Computed values

aqueous [Hf(C4H3O6)(OH)3(H2O)]²⁻ ion, octahedral, singlet, ligand bound by 1 alcohol O and 1 carboxyl O, protonated at alcohol O; ligand, in any protonation state: L-tartrate
functional: B3LYP-D4/C-PCM with 12 explicit outer waters
mean bond length from Hf to the ligand's alcohol O: 2.074 Å
average Hf–O bond distance for coordinated carboxy groups: 2.254 Å
average Hf–OH bond length: 2.046 Å
average Hf–OH₂ bond length: 2.291 Å
number of hydrogen bonds donated to outer-sphere water molecules: 3
hydrogen-bond number N_HB (donor: outer waters, acceptor: solute): 10